Calculations on BaSr2CaSb2O in I4mm with r2SCAN yield a bulk modulus of 37 GPa.

With LDA, we obtain for HfTeSe₄ in C2/m a mean electron effective mass of 0.12 m_e.

With MS0, we obtain for In on the Ge site in Ti₂TaGe in P4/mmm (substitution level 1/8) a density of states within about 0.4 eV of the Fermi level of 0.825 states/eV per atom.

Calculations on Bi substituting for As (next to 4 Ga) in Ga4BAs5 in I-4 (1 in 15) with TM yield a calculated widest gap near the Fermi level of 0.995 eV and a calculated gap between filled and empty levels of 0.995 eV.

Calculations on LaSc5Rh4 in P4/mmm with rMS-RPBEl (remark: doubtful: it includes the strain energy of another functional's geometry) yield a formation energy of -0.8 eV/atom.

With HSE06@PBE, we obtain for Se on the I site (next to 2 I) in SbI₃Cl₈ in P1̄ (11.1% Se substitution) a calculated widest gap near the Fermi level of 0.831 eV, a calculated gap between filled and empty levels of 0.831 eV, a net spin moment of the cell of 1 μB and a largest spin moment on one atom of 0.165 μB.

With HISS, we obtain for a neutral vacant vanadium site (8-fold site) in V₃O₇ (trivanadium heptoxide) in Pmmn (supercell size: 40 atoms) a calculated widest gap near the Fermi level of 3.644 eV, a calculated gap between filled and empty levels of 3.644 eV, a net spin moment of the cell of 1 μB and a largest spin moment on one atom of 0.862 μB.

With MVS, we obtain for a neutral La vacancy in La4Pt in I4/m (25-atom cell) a density of states within about 0.4 eV of the Fermi level of 1.222 states/eV per atom.

Calculations on Cd₄ZnS₄Te in R3m with Stillinger-Weber (force field) yield a shear modulus (Hill average) of 35.00 GPa, a Young's modulus (Hill average) of 89.67 GPa, an elastic constant C11 of 122.4 GPa, an elastic constant C12 of 45.80 GPa, an elastic constant C13 of 40.36 GPa and an elastic constant C33 of 116.7 GPa.

Calculations on Hf on the Ti site in Ag₂Cu₂TiS₄ in I4̄2m (substitution level 1/4) with r²SCAN+D3(BJ) yield a substitution energy of 0.1 eV.

With vdW-DF3-opt1, we obtain for the SiSn (100) surface in C2 (d_slab = 8.5 Å, hydrogen termination) an ionization energy of 5.1 eV.

With PBEsol, we obtain for BeAg₂GeS₄ in I4̄ a bulk modulus of 76 GPa.

Calculations on the Mn₃Pt (311) surface in Pm3̄m (d_slab = 5.4 Å) with r2SCAN (remark: doubtful) yield a surface energy of 1.6 J/m2.

With HSE06, we obtain for Sc on the Zr site (site 2 of 2) in Hf₂Zr₃CrN₆ in P3̄m1 (substitution level 1/9) a largest spin moment on one atom of 2.223 μB.

Calculations on Mo on the Sc site (site 3 of 3) in Sc₅S₆ in C2/m (substitution level 1/15) with r2SCAN yield a lattice constant a of 6.348 Å, a lattice constant b of 11.01 Å, a lattice constant c of 6.293 Å, a mean distance from the doped site to its 6 nearest neighbours of 2.571 Å and a change in volume per atom of -1.094 %.

Calculations on the Y₆CoCu₅ (001) surface in Immm (d_slab = 7.2 Å) with HSE06 yield a work function of 3.2 eV.

With HSE06+D3, we obtain for a freestanding sheet of RhTeBr in P2₁/m (layer count 1) a calculated smallest direct gap of 1.675 eV.

Calculations on LaSe₂ (lanthanum diselenide) in P2₁/c with PBEsol yield a formation energy of -1.8 eV/atom.

With r2SCAN, we obtain for a neutral vacant As site (5-fold site) in Sr₂Cu₄GeAs₃ in P4̄m2 (supercell size: 30 atoms) a density of states within about 0.4 eV of the Fermi level of 0.339 states/eV per atom.

With PBEsol, we obtain for KIBr in C2/m a formation energy of -1.3 eV/atom.

With HSE06, we obtain for the Hf₃ZrBi₂As₂ (112̄0) surface in P3m1 (d_slab = 3.9 Å) a work function of 4.4 eV.

Calculations on PdNi₅ in P6̄2m with PBEsol+SOC yield a net magnetic moment of 0.6 μB/atom.

With r2SCAN, we obtain for La₆IrCo in R3̄ a lattice constant a of 6.892 Å, a lattice constant c of 19.97 Å, a density of 6.575 g/cm³, a mean distance to the nearest neighbour of 2.793 Å and a shortest distance between two atoms of 2.782 Å.

With PBEsol, we obtain for the NiAuIn₂ (101̄0) surface in P3̄m1 (d_slab = 7.2 Å) a work function of 4.0 eV.

With HISS, we obtain for the NbRh₅In₄ (101) surface in P4/mmm (d_slab = 11.9 Å) (remark: doubtful: it includes the strain energy of another functional's geometry) a surface energy of 1.8 J/m2.

With PBEsol, we obtain for HfNb₂VN₄ in P3m1 a density of states within about 0.2 eV of the Fermi level of 0.244 states/eV per atom, a shear modulus (Hill average) of 184.5 GPa, a Young's modulus (Hill average) of 463.8 GPa, an elastic constant C11 of 579.6 GPa, an elastic constant C12 of 186.2 GPa and an elastic constant C13 of 170.8 GPa.

Calculations on As substituting for N (site 1 of 4) in ScIn7N8 in C2/m (1 in 16) with HSE06 yield a calculated widest gap near the Fermi level of 0.410 eV and a calculated gap between filled and empty levels of 0.410 eV.

With HSE03, we obtain for the (100) surface of Cs2VF4 in I4/mmm (8.5 Å film) (remark: not the ground state; doubtful: it includes the strain energy of another functional's geometry) a surface energy of 0.3 J/m2.

With MACE-MPA-0 (machine-learned potential), we obtain for W₂Cu₅Pt₇Ni₂ in I4̄2m a formation energy of -0.1 eV/atom.

Calculations on Sb on the Cu site in Mg₄CuO₅ in I4/mmm (substitution level 1/5) with PBEsol yield a density of states within about 0.4 eV of the Fermi level of 0.107 states/eV per atom, a spin polarisation near the Fermi level of -28.91 %, a net spin moment of the cell of 0.938 μB and a largest spin moment on one atom of 0.172 μB.

With r2SCAN, we obtain for the (100) surface of Co2PdNi3 in C2/m (8.2 Å film) a work function of 4.9 eV.

Calculations on a neutral vacant Cd site (next to 2 S and 2 Se) in Cd₄S₃Se in P4̄m2 (supercell size: 32 atoms) with LDA (remark: doubtful: the moment doesn't fit the electron count, so bands are partly filled on this k-mesh) yield a net spin moment of the cell of 0.571 μB and a largest spin moment on one atom of 0.080 μB.